Calculated properties

When Au4CuAgSn6 (space group P3m1) is calculated with LDA, the calculated band gap is 0.0 eV.

We ran PBE on Hf4AgIn (space group C2/m) and found that its lattice constant a is 12.10 Å, its lattice constant b is 3.313 Å, its lattice constant c is 6.745 Å, its density is 11.97 g/cm³, its mean distance to the nearest neighbour is 3.016 Å and its β of the conventional cell is 106.1 °.